Calculated properties

Calculations on HfRuCo4 in F-43m with PBEsol+DMFT yield a calculated E$_g$ of 0.00 eV.

Calculations on Cr4GeSe8 in F-43m with HSE06 yield a mean density of states in a window of roughly ±0.4 eV centred on E$_F$ of 0.190 states/eV per atom, a spin polarization ratio near the Fermi energy of 63.98 % and a largest local magnetic moment (spin contribution) of 3.054 Bohr magnetons.

With PET-OMat-S (machine-learned potential), we obtain for CoNi$_5$Cu$_{10}$ intermetallic in Cmmm, no. 65 a bulk modulus of 165 GPa.

With r2SCAN+SOC, we obtain for a (001) slab of Zr$_3$Au$_2$Zn$_4$ intermetallic in C2/m, no. 12 (d$_{slab}$ = 14.0 Å) a workfunction of 4.21 eV.

Calculations on a (001) slab of IrPt$_8$ intermetallic in I4/mmm, no. 139 (d$_{slab}$ = 7.8 Å) with PBEsol yield a mean density of states in a window of roughly ±0.2 eV centred on E$_F$ of 1.630 states/eV per atom.

Calculations on Pb substituting for In (site 3 of 4) in LaY2In9 in P4/mmm (1 in 18) with PBEsol yield a substitution energy E$_{sub}$ of 0.26 eV.

Calculations on Y4CN in Imma with MACE-MPA-0 (machine-learned potential) yield a formation energy of -0.74 eV per atom.

Calculations on Nb$_2$FeGa$_3$ intermetallic in P6$_3$/mmc, no. 194 with HSE06 yield a mean density of states in a window of roughly ±0.4 eV centred on E$_F$ of 0.296 states/eV per atom, a spin polarization ratio near the Fermi energy of -17.63 % and a largest local magnetic moment (spin contribution) of 2.652 Bohr magnetons.

With PET-MAD-S 1.6 (machine-learned potential), we obtain for PdAu$_2$Zn$_6$ intermetallic in C2/m, no. 12 (remark: without LO-TO splitting) an ω$_{max}$(Γ) of 184 1/cm.

With LDA, we obtain for Ge substituting for N in CaMg2N2 in P-3m1 (1 in 18) a net μ$_{spin}$ per cell of 0.918 Bohr magnetons and a largest local magnetic moment (spin contribution) of 0.357 Bohr magnetons.

Calculations on La$_3$AuAl$_3$Si$_2$ (lanthanum gold aluminum silicide) in P-62m, no. 189 with PBEsol yield a mean density of states in a window of roughly ±0.4 eV centred on E$_F$ of 0.480 states/eV per atom.

With HSE06, we obtain for a (11-20)-oriented film of Ca$_2$AgAuAs$_2$ (calcium silver gold arsenide) (thickness ≈ 9 Å, Cu substituted for the outermost Ag) a calculated E$_g$ of 1.13 eV.

Calculations on a substitutional Au impurity at the Pd site ($\mathrm{Au_{Pd}}$) (next to 8 Pd and 4 Sc) in LaScPd$_6$ intermetallic in P4/mmm, no. 123 (1 in every 24 substituted) with r2SCAN+SOC yield a mean density of states in a window of roughly ±0.4 eV centred on E$_F$ of 0.332 states/eV per atom.

Calculations on a substitutional Ca impurity at the La site ($\mathrm{Ca_{La}}$) (6-fold site) in La$_3$Al$_2$ intermetallic in P4/mbm, no. 127 (1 in every 18 substituted) with PBEsol yield a mean density of states in a window of roughly ±0.4 eV centred on E$_F$ of 1.281 states/eV per atom.

Calculations on a (001) film of La2Rh2Zn (about 12 Å thick (on the ordered crystal's own axes), with Co for the outermost Rh) with HSE06 yield a workfunction of 3.20 eV.

With r2SCAN+rVV10, we obtain for LuCuIn in P31m a mean density of states in a window of roughly ±0.4 eV centred on E$_F$ of 0.362 states/eV per atom.

With PBEsol, we obtain for LiScRu$_2$O$_6$ (lithium scandium ruthenium oxide) in Pmc2$_1$, no. 26 a formation energy of -1.85 eV per atom.

With rVV10, we obtain for InAlTe$_3$ (indium aluminum telluride) in R3m, no. 160 (remark: without LO-TO splitting) an ω$_{max}$(Γ) of 248 1/cm.

Calculations on a substitutional Br impurity at the O site ($\mathrm{Br_{O}}$) (site 3 of 8) in silicon(IV) oxide in P1, no. 1 (1 in every 32 substituted) with LDA (remark: doubtful: it includes the strain energy of another functional's geometry) yield a substitution energy E$_{sub}$ of 5.60 eV.

Calculations on a neutral Hf vacancy (next to 3 S) in Hf3SSeTe4 in P3m1 (36-atom cell) with OFR2 (remark: doubtful: the cell, or its vacuum, may be too small for this result) yield a mean density of states in a window of roughly ±0.4 eV centred on E$_F$ of 0.209 states/eV per atom.

With HISS, we obtain for a substitutional Sb impurity at the Sn site ($\mathrm{Sb_{Sn}}$) in La$_2$SnGe$_2$ (lanthanum tin germanide) in P4/mbm, no. 127 (1 in every 6 substituted) a mean density of states in a window of roughly ±0.4 eV centred on E$_F$ of 0.347 states/eV per atom.

Calculations on Zn$_2$GaPN$_4$ in Pmn2$_1$, no. 31 with r2SCAN+D3(BJ)-ATM yield a formation energy of -0.62 eV per atom.

With WC, we obtain for the tetragonal CsAgCl$_2$(100) surface (d$_{slab}$ = 7.4 Å) an ionization potential of 5.28 eV.

Calculations on a (100) slab of Na$_2$InGaSe$_4$ (sodium indium gallium selenide) in I-4, no. 82 (d$_{slab}$ = 10.1 Å) with r2SCAN yield an ionization potential of 5.60 eV.